First-principles data

Q: What does vdW-DF2 give for Zn_In (next to 2 As and 2 P) in ordered In0.8Al0.2P0.2As0.8 (I-4m2, no. 119) (1/12 substitution) (remark: doubtful: it includes the strain energy of another functional's geometry)?
A: The ΔE_sub is 0.30 eV.

Q: What does r2SCAN give for P_S (site 2 of 4) in Mo3SnS4Se4 (P3m1, no. 156) (1/12 substitution) (remark: doubtful: it includes the strain energy of another functional's geometry)?
A: The ΔE_sub is 1.44 eV.

Task: estimate the PBEsol result for Cr_Cd in wurtz-stannite Cu2CdSiS4 (1/4 substitution).
Answer: ΔE_sub 1.09 eV

Q: What does PET-OMat-S (machine-learned potential) give for Bi_Cu in CuCr2Se4 (I4_1/amd, no. 141) (1/4 substitution)?
A: The ΔE_sub is 0.90 eV.

Task: estimate the HSE06 result for Nb substituting for Hf in HfTiGe (P4/nmm) (1 in 8).
Answer: ΔE_sub 0.51 eV

Q: What does r2SCAN give for Sb substituting for Mg in MgZn3SSe3 (Cm) (1 in 4)?
A: The ΔE_sub is 4.58 eV.

Task: estimate the optB88-vdW result for N_C in V4C2PS (P-6m2, no. 187) (1/8 substitution) (remark: doubtful: it includes the strain energy of another functional's geometry).
Answer: ΔE_sub -0.99 eV

Q: What does SevenNet-0 (machine-learned potential) give for Pb_Ga in ordered In0.25Ga0.5Al0.25As (I-42m, no. 121) (1/10 substitution)?
A: The ΔE_sub is 1.15 eV.

Q: What does LDA give for As_Se (site 2 of 2) in ordered MoS0.25Se0.5Te1.25 (Cm, no. 8) (1/4 substitution) (remark: doubtful: it includes the strain energy of another functional's geometry)?
A: The ΔE_sub is 1.19 eV.

Task: estimate the HSE06 result for Ni substituting for Fe in LaFeSn3 (I4mm) (1 in 5).
Answer: ΔE_sub -2.52 eV

Q: What does PET-OMat-S (machine-learned potential) give for S_Se (site 2 of 2) in niobium(IV) selenide (P6_3/mmc, no. 194) (1/32 substitution) (remark: doubtful: it includes the strain energy of another functional's geometry)?
A: The ΔE_sub is -0.19 eV.

Q: What does PBEsol give for Sc_Y (next to 1 Ni and 6 Pt) in Y3Pt2Ni (P2_1/m, no. 11) (1/12 substitution)?
A: The ΔE_sub is 0.14 eV.

Task: estimate the MACE-MPA-0 (machine-learned potential) result for Sb substituting for Sn in Ni10Sn3 (P63/m) (1 in 6).
Answer: ΔE_sub 0.07 eV

Q: What does SevenNet-l3i5 (machine-learned potential) give for Br_S (site 2 of 2) in tantalum disulphide (R-3m, no. 166) (1/16 substitution) (remark: doubtful: it includes the strain energy of another functional's geometry)?
A: The ΔE_sub is 0.22 eV.

Q: What does MACE-MPA-0 (machine-learned potential) give for Ge_As (site 4 of 5) in ordered In0.75Ga0.25As (Amm2, no. 38) (1/16 substitution)?
A: The ΔE_sub is 0.80 eV.

Q: What does HSE06 give for Ta_Ti in TiNb2Mo5 (I4/mmm, no. 139) (1/4 substitution)?
A: The ΔE_sub is -0.41 eV.

Q: What does PBEsol give for Al_B (site 1 of 3) in Nb2B3 (C2/c, no. 15) (1/30 substitution)?
A: The ΔE_sub is 3.59 eV.

Task: estimate the HSE06 result for vanadium at the Hf position (site 1 of 2) in Hf4Zr2C5 (R-3m, no. 166) (1/12 substitution).
Answer: ΔE_sub -0.24 eV

Task: estimate the HSE06 result for In substituting for Ga in Ti3MoGa2 (P4/mmm) (1 in 8).
Answer: ΔE_sub 0.75 eV

Q: What does PBEsol give for As_Ge in ilmenite-type zinc metagermanate (R-3, no. 148) (1/8 substitution)?
A: The ΔE_sub is 2.79 eV.

Q: What does PBEsol give for Ag_Ge (site 2 of 2) in HfGe3O8 (P2/m, no. 10) (1/12 substitution)?
A: The ΔE_sub is 6.54 eV.

Task: estimate the r2SCAN+D3(BJ) result for Cl_Se in CaLa2Se4 (I-42d, no. 122) (1/16 substitution).
Answer: ΔE_sub 0.29 eV

Q: What does PBEsol give for In_Al (site 1 of 7) in GaAl7N7As (Pm, no. 6) (1/14 substitution)?
A: The ΔE_sub is 2.67 eV.

Q: What does MACE-MPA-0 (machine-learned potential) give for O_S in Ti5As2S (Pbam, no. 55) (1/4 substitution)?
A: The ΔE_sub is -1.95 eV.